Cd$_2$MgSSe$_2$ [Cmc2$_1$] | phonons at Γ and the response to a field (r2SCAN) | static permittivity, as AMSET was given it 8.5 | polar phonon's effective energy 30 meV
NbRu$_6$Sc$_5$ [Immm] | G₀W₀@r2SCAN | lifetime of electrons at 2 eV by G0W0 13.8 fs | inelastic mean free path of electrons at 2 eV by G0W0 3.3 nm | inelastic mean free path of electrons at 5 eV by G0W0 0.9 nm | lifetime of holes at 2 eV by G0W0 4.8 fs | inelastic mean free path of holes at 2 eV by G0W0 0.9 nm
CdHgS$_2$ [Pna2$_1$] | HSE06 | volume 25.7 Å³ per atom
MgSbScTe [P6$_3$mc] | r2SCAN+rVV10 with the gap of HSE06, with independent particles | film's extinction coefficient k at 365 nm 2.01 | film's refractive index n at 365 nm 3.97
TaNb3Te8 [P2/m] | vdW-DF3-opt2 | energy of formation -0.40 eV per atom
CuNiSc [Pnma], spin-orbit: if heavy | linear response in r2SCAN | electron-phonon coupling λ 0.33
Ca$_3$NiSn$_3$ [C2/m], wavelength: 633, thickness: 10 | r2SCAN | yellowness b* -1 | chroma C* 2 | share of sunlight that a flat surface absorbs 53 % | transmittance of daylight through a film 10 nm thick 31 % | width of the hyperbolic range of photon energy 0.11 eV | contrast of the reflectance between polarisations at 633 nm 13 points
AgAl$_2$CuS$_4$ [I$\bar{4}$] | r2SCAN+rVV10 | net moment 0.00 μB per atom
MgS$_2$Zn [P$\bar{4}$m2] | AMSET without the carriers' screening of phonons (r2SCAN's bands fitted to HSE06's, with spin-orbit coupling) | mobility of electrons at 900 K by AMSET 31 cm²/(V s) | peak power factor with electrons at 900 K by AMSET 3.8 μW/(cm K²) | Seebeck coefficient with 10¹⁹ electrons per cm³ at 900 K by AMSET -256 μV/K | peak figure of merit with electrons at 900 K for an assumed lattice 0.27 | mobility of electrons at 900 K by AMSET along the second-best axis 32 cm²/(V s) | rate at which polar phonons scatter electrons in the pure crystal at 900 K 204.4 per ps
O$_8$Pb$_3$Sr$_2$ [C2/m] | r2SCAN | volume 16.4 Å³ per atom
Y2Te5 [Cmcm] | r2SCAN+D4 | share of the heat-carrying phonons' scattering that is by four-phonon collisions at 300 K by the Boltzmann equation in r2SCAN 11.0 % | free path beyond which half of the heat is carried at 300 K by the Boltzmann equation in r2SCAN 8.6 nm
GaGeLi [P6$_3$mc], compare: structure | BEEF-vdW | formation energy in BEEF-vdW -0.240 eV per atom | spread of the formation energy over BEEF-vdW's ensemble 0.074 eV per atom | spread of the energy above the lower structure in its try's report 25 meV per atom | share of the ensemble in which it lies below the lower structure in its try's report 19 %